Computed values

Compound & Space group & Method & Result \\
\hline
NaLiOsBr6 & P-31c & r²SCAN+rVV10 shifted to the HSE06 gap & calculated onset above band gap 0.08 eV; onset of direct absorption at 10 per μm 1.48 eV; direct absorption at 589 nm 2.0 per μm; efficiency of an ideal solar cell 0.5 μm thick by direct absorption 27.5 % \\
Zr2Ni2Sn & P42/mnm & r2SCAN & resistivity times mean free path along worst axis 30.7 ×10⁻¹⁶ Ω m² \\
tetragonal Sc4Mn3Al16 & P4/mmm & r2SCAN & log moment slope with log volume 1.57; hydrostatic bulk modulus 88.5 GPa \\
CsAg(NO3)2 & C2/m & r2SCAN & elastic constant (C46) -0.9 GPa \\
trigonal RbAgTeCl6 & P312 & r²SCAN with spin–orbit coupling & valence spin splitting 28 meV; valence spin splitting coefficient α 0.14 eV Å; conduction spin splitting 220 meV \\
HfZr2NiAg2Al3 & Amm2 & r2SCAN & wavelength (dip in reflectance) 440 nm; reflectance (dip in reflectance) 46 % \\
YScIn2 & Fm-3m & r2SCAN & nearest neighbours (Sc–In) 3.16 Å; nearest neighbours (Y–In) 3.16 Å \\
monoclinic Am5As2O10Cl & C2/m & r2SCAN & distance to the next valence band of its spin 0.02 eV \\